DFT results

Task: estimate the DFT-PBEsol result for a Ge-for-Ir substitution (Ge(Ir)) in L10 VIr (1-in-16 replacement).
Answer: energy of substitution 0.10 eV

Task: estimate the DFT-PBEsol result for a Se-for-O substitution (Se(O)) (site 4 of 11) in Bi4Ta2O11 [P-1] (1-in-22 replacement).
Answer: energy of substitution 3.33 eV

Task: estimate the DFT-r2SCAN result for Al substituting for Pt (site 1 of 3) in Zr3Pt4 [R-3] (1 in 16).
Answer: energy of substitution 1.40 eV

Q: What does AM05 give for a Se-for-Te substitution (Se(Te)) (next to 2 Pb and 4 Sn) in PbSnSTe [P1] (1-in-8 replacement) (remark: doubtful: it includes the strain energy of another functional's geometry)?
A: The energy of substitution is -0.38 eV.